First-principles data

Formula & Symmetry & Case & Method & Remark & Result \\
\hline
Cu & Fm-3m & adsorbed atomic N on the (111) surface, unreconstructed, with the A step (close-packed, with a square microfacet), on the vicinal (557) surface with terraces 12.4 Å wide, one N per 7.6 Å of step, with N at the step, in an hcp hollow, bonded to 2 Cu of the step's edge and 1 Cu of the terrace & PBEsol & not checked against measurements; on a coarse k-mesh; may be a saddle & energy relative to the most stable step site 0.40 eV \\
post-reaction complex of the ligand exchange MoF5 + Si2H6 → MoHF4 + SiH3SiH2F in the gas phase & - & 2S+1 = 2 & ωB97X-D3(BJ) & - & S_rel (298 K, 1 bar, separated reactants as zero) -145.4 J/(mol K); q_Hirshfeld (first reactant fragment) -0.15 e; net spin population on the first reactant fragment 0.99 \\
bare C54-phase TiSi2(001) & - & surface Ti atom (bonded to 8 Si, and to O of the adsorbate; level with the adsorbate-free surface's top heavy atom; one of 2 alike) beside intact adsorbed acetic acid, coverage 0.64 × 10¹⁴ cm⁻² & r2SCAN ΔSCF on r2SCAN+rVV10 geometries & its lab check passed, but had no case like this; the thin slab distorts; the surface is metastable, as it has a lower form; its calibration, in a metal, may not carry over & Ti 2p3/2 binding energy (referenced to the Fermi level, calibrated to one measured line) 453.90 eV \\
solution-phase ionization [SbCl2(OH)2]⁻ + H2O ⇄ [SbCl2(OH)3]²⁻ + H⁺ (solvent: water) & - & - & ωB97M-V/SMD//B3LYP-D4 with no outer waters and a literature proton hydration energy & this method missed its lab check; the method's mean absolute error on like measurements is 4.1 log units & dissociation constant (pKa, 25 °C) 9.9; standard Gibbs free energy of reaction at 25 °C 56.5 kJ/mol \\
InGaZnO4 & P2/m & Zn on Ga's site next to Zn on Ga's site, Ga and Zn ordered in rows, charge 0, spin 1, about C2h symmetry, nucleus: Zn with 5 O at 1.96 to 2.20 Å, 2.04 Å from the atom with the most spin, mean of 4 alike & HSE06 & the isotropic part lacks core polarization & isotropic hyperfine coupling constant of ⁶⁷Zn -6.82 MHz; ⁶⁷Zn anisotropic hyperfine constant b (A∥ = a + 2b) -0.35 MHz \\
CN on the (111) surface of iridium & - & - & RPBE//rev-vdW-DF2 & the same calculation in rev-vdW-DF2 missed its lab check & formation energy (gas-phase references: CH4, NH3, H2) 2.92 eV \\
amorphous SiO2 film surface with an areal OH density of 4.1/nm² & - & reaction O-[C5H13O2Si]* + Hf(OtBu)4 → O-Hf(OtBu)3* + [C5H13O2Si]OtBu (Hf(OtBu)4 = tetrakis(tert-butoxo)hafnium) at a full inhibitor layer of trimethoxy(propyl)silane (bound by Si(nPr)(OMe)3 + H* → SiC5H13O2* + CH4O; 2.8 per nm²), simulation cell cross-section 1.45 nm² & optB88-vdW//r2SCAN+rVV10 & not checked against measurements; from a constrained structure, not a true saddle; one patch of a glass that a learned potential made; the slab has a lower form & transition-state energy relative to the separated reactants 4.11 eV; activation barrier from the adsorbed state 5.37 eV \\
H/Si(111) (1 ML, one H on each top Si) & - & C atom (in C5H9O2; bonded to H and 2 C) of reacted acetylacetone (enol) (turned into C5H9O2 (with H from the slab, on Si)), coverage 0.87 × 10¹⁴ cm⁻² & HSE06 ΔSCF on r2SCAN+rVV10 geometries & other products may be lower & binding energy Eb of the carbon 1s level with respect to the vacuum level of the surface without adsorbates (calibrated to one measured line) 288.55 eV \\
Ag & Fm-3m & adsorbed atomic S on the (111) surface, unreconstructed, with the B step (close-packed, with a triangular microfacet), on the vicinal (332) surface with terraces 13.2 Å wide, one S per 8.6 Å of step & PBEsol & not checked against measurements & step-edge binding energy Eb (most favourable terrace site to most favourable step site, positive for attraction to the step) 0.23 eV; change in step line energy upon S segregation from the terrace to the step edge -26 meV/Å; log₁₀(θ_step/θ_terrace) for the most favorable step and terrace sites in the dilute Boltzmann limit at 25 °C 3.8; log₁₀(θ_step/θ_terrace) for the most favorable step and terrace sites in the dilute Boltzmann limit at 200 °C 2.4; log₁₀(θ_step/θ_terrace) for the most favorable step and terrace sites in the dilute Boltzmann limit at 400 °C 1.7 \\
amorphous In-Ga-Zn oxide (In:Ga:Zn = 4:2:3) & - & O atom (bonded to 3 In and 1 Zn; 2.14 Å from the defect) at interstitial H (charge -1; as a hydroxyl; nearest metals Zn at 2.3 Å, Zn at 2.3 Å, Zn at 2.5 Å, In at 2.7 Å and In at 3.1 Å) & r2SCAN & such values missed their lab check; a learned potential made the glass; it may ionize in a larger cell; metals trap two of the electrons, and in HSE06 such forms are almost never as stable as charge +1 & ¹⁷O quadrupolar coupling constant C_Q 2.15 MHz; η (EFG) 0.51 \\
3R-type bilayer BN with stacking sequence Ab-Bc & - & under +4% biaxial strain, stacking listed bottom to top, anions in uppercase & r2SCAN+rVV10 & not checked against measurements & distance from the top atomic plane of the lower layer to the bottom atomic plane of the upper layer 3.294 Å; electrostatic potential jump from the vacuum below to the vacuum above 141.6 mV; interlayer shear mode (SM) frequency for rigid layers 38.3 cm^-1; ω_LBM (rigid layers) 87.2 cm^-1; V_top − V_bottom (mean electrostatic potential at each layer's atoms) 137.7 mV; electron transfer from the bottom layer to the top layer -3.63 ×10¹² cm⁻² \\
Ge(001)–GeO2 interface model 2 & - & model's only Ge atom bonded to two O, one Ge and one H in the Ge in a stack & PBEsol on HSE06 geometries & atoms' shifts narrowly missed their lab check; one small model of the interface & initial-state Ge 2p binding-energy shift (relative to the mean line inside the Ge) -0.26 eV \\